Simulation summary

| compound | space group | theory | formation energy [eV per atom] |
|---|---|---|---|
| Ti3Cu2TlRb3Se8 | R-3m | r2SCAN | -1.05 |